First-principles data

DFT-HSE06 gives CaAuZn<sub>2</sub>Ge (I4mm, #107) a formation enthalpy of -0.47 eV/atom.
rev-vdW-DF2 gives CaSn<sub>3</sub>Zn<sub>2</sub>O<sub>6</sub> (Cmm2, #35) a formation enthalpy of -1.55 eV/atom.
DFT-HSE06 gives chalcopyrite AgAlS<sub>2</sub> (I-42d, #122) a formation enthalpy of -0.89 eV/atom.
DFT-PBEsol gives Sc4PSeS2 (Imma) (Imma order with 46% unlike pairs) a formation enthalpy of -1.84 eV/atom.